Computed values

We ran r2SCAN+D3(BJ) on a 2D sheet of PtS2Cl2 (C2/m, no. 12) (layer number N = 1) and found that its cleaving energy is 0.3 J/m2.

We ran PBEsol+DMFT on a neutral Mn vacancy in HMnOCl (Cmc21) (32-atom cell) and found that its maximum long-time d-shell magnetic moment in the paramagnetic phase is 4.873 Bohr magnetons and its maximum instantaneous local moment of a d shell is 4.886 Bohr magnetons.

We ran PBEsol on selenium at the phosphorus position (site 2 of 2) in Ga4NP3 (Pmm2, no. 25) (substituted fraction x = 1/12) and found that its substitution energy E_sub is 0.1 eV.

We ran PBEsol on a 2D sheet of Ge2Si10H3 (F substitution at the outermost H sites) and found that its E_vac − E_CBM is 6.1 eV.

We ran r2SCAN+rVV10 on TaNiTe2 (Pmna, no. 53) and found that its D(E) averaged from about 0.4 eV below to about 0.4 eV above EF is 0.433 states/eV per atom.

When a neutral Sc vacancy (site 1 of 3) in Sc5CuZn4 (P4/mmm) (40-atom cell) is calculated with r2SCAN+rVV10, the D(E) averaged from about 0.4 eV below to about 0.4 eV above EF is 0.734 states/eV per atom.

We ran HSE06 on arsenic at the tin position in SnGe2 (I41/amd, no. 141) (substituted fraction x = 1/10) and found that its D(E) averaged from about 0.4 eV below to about 0.4 eV above EF is 0.135 states/eV per atom.

When ordered Mg0.4Cd0.2Zn0.4Se (Imm2, no. 44) is calculated with N12, the hole effective mass (harmonic mean over directions) is 0.596 m_e.

We ran HSE06 on a (100)-oriented surface of CaPdAuGa2 (P4/nmm, no. 129) (slab thickness = 6.3 Å) and found that its electron work function is 3.7 eV.

We ran r2SCAN+SOC on Au4Ga3Sn3 (P3m1, no. 156) and found that its D(E) averaged from about 0.4 eV below to about 0.4 eV above EF is 0.325 states/eV per atom.

When a (100)-oriented surface of IrPdGe (P4/nmm, no. 129) (slab thickness = 3.8 Å) is calculated with r²SCAN, the electron work function is 5.0 eV.

We ran LDA on a (10-10)-oriented surface of Ca3CuIn3Si2 (P-62m, no. 189) (slab thickness = 6.2 Å) and found that its D(E) averaged from about 0.2 eV below to about 0.2 eV above EF is 0.877 states/eV per atom.

When Zr2VMo2Ir (Cmcm) is calculated with MS-B86bl (remark: doubtful: it includes the strain energy of another functional's geometry), the formation energy from the elements is -0.4 eV/atom.

When chlorine at the sulfur position (site 4 of 4) in ordered W0.75Mo0.25SSe0.5Te0.5 (P3m1, no. 156) (substituted fraction x = 1/16) is calculated with r2SCAN+D3(BJ)-ATM (remark: doubtful: it includes the strain energy of another functional's geometry), the substitution energy E_sub is 1.4 eV.

We ran vdW-DF-C09 on a (101)-oriented surface of MnAu4Ag (P4/mmm, no. 123) (slab thickness = 12.5 Å) (remark: not the ground state) and found that its electron work function is 4.6 eV.

We ran r²SCAN on a neutral Ag interstitial in AgCuIn4 (Fmmm) (24-atom cell, from the pure elements) and found that its formation energy is 0.4 eV.

We ran r2SCAN+SOC on arsenic at the phosphorus position in Pd2SnP (Pnma, no. 62) (substituted fraction x = 1/8) and found that its D(E) averaged from about 0.4 eV below to about 0.4 eV above EF is 0.289 states/eV per atom.

When a (100)-oriented surface of Zr2N2O (C2/m, no. 12) (slab thickness = 15.6 Å) is calculated with r²SCAN, the average nearest-neighbor distance is 2.112 Å, the separation of the film's two opposite outermost atomic planes is 14.23 Å and the minimum distance between any two atoms is 2.026 Å.

We ran HSE06 on germanium at the silicon position in Ca2Pd3Si (R-3m, no. 166) (25% Ge doping) and found that its D(E) averaged from about 0.4 eV below to about 0.4 eV above EF is 0.241 states/eV per atom.

We ran PBEsol on a neutral Cl vacancy in Cs2TeCl4I2 (I4/mmm) (36-atom cell, from the pure elements) and found that its formation energy is 1.9 eV.

We ran r²SCAN on Y3Pd4Ga4 (Immm, no. 71) and found that its formation energy from the elements is -0.9 eV/atom.

When AlB2 (P6/mmm) is calculated with SCAN, the D(E) averaged from about 0.4 eV below to about 0.4 eV above EF is 0.125 states/eV per atom.

We ran PBEsol+DMFT on Fe5Co4Pd (P4/m, no. 83) and found that its calculated bandgap is 0.0 eV.

When Ta substituting for Y (12-fold site) in Y3RuI3 (P21/m) (1 in 12) is calculated with r²SCAN, the length of lattice vector a is 8.802 Å, the b is 4.205 Å, the lattice constant c is 12.39 Å, the mean nearest-neighbor distance dNN of the dopant site is 2.335 Å and the change in average atomic volume is 0.216 %.